Within r2SCAN on HSE06 geometries, the Ga_Ge–Si_Ge pair in rutile germanium(IV) oxide (charge 0, spin 1/2, about Cs symmetry, nucleus: Ge with 6 O at 1.87 to 1.92 Å, 4.27 Å from the atom with the most spin, mean of 2 alike) (remark: the isotropic part lacks core polarization) is found to have an isotropic ⁷³Ge hyperfine coupling a of 2.50 MHz and an axial ⁷³Ge hyperfine coupling b (A∥ = a + 2b) of -0.02 MHz.
Within PBEsol on HSE06 geometries, Mn_i in zinc-blende Si0.5Ge0.5 (an ordered alloy, charge +2, spin 5/2, about Td symmetry, nucleus: Ge with 4 Si at 2.40 to 2.47 Å and 1 Mn at 2.83 Å, 2.83 Å from the atom with the most spin, mean of 6 alike) (remark: the isotropic part lacks core polarization) is found to have an isotropic ⁷³Ge hyperfine coupling a of -1.66 MHz and an axial ⁷³Ge hyperfine coupling b (A∥ = a + 2b) of -0.57 MHz.
Interstitial Ti in diamond-cubic Ge in Fd-3m (at the measured lattice, charge +2, spin 1, about C3v symmetry, nucleus: Ge with 4 Ge at 2.44 to 2.45 Å, 5.02 Å from the atom with the most spin, mean of 3 alike) was studied in r2SCAN on HSE06 geometries (remark: a mean over unlike nuclei or directions; the isotropic part lacks core polarization), where its isotropic ⁷³Ge hyperfine coupling a equals -8.15 MHz and its axial ⁷³Ge hyperfine coupling b (A∥ = a + 2b) equals -0.10 MHz.